Simulation summary

Ga3AlPSb3 in R3m; DFT (PBEsol); lowest zone-center optical phonon frequency (negative if imaginary) 38.10 cm-1
orthorhombic TaMo₃ in Immm, orthorhombic, +3% shear strain between [010] and [001]; HSE06 hybrid DFT; lowest zone-center optical phonon frequency (negative if imaginary) 168.6 cm-1
rhombohedral LuZnPO in R3̄m, rhombohedral; DFT (PBEsol); lowest zone-center optical phonon frequency (negative if imaginary) 79.76 cm-1
Mo3Ni in Cmmm; MACE-MPA-0 (machine-learned potential); lowest zone-center optical phonon frequency (negative if imaginary) 74.12 cm-1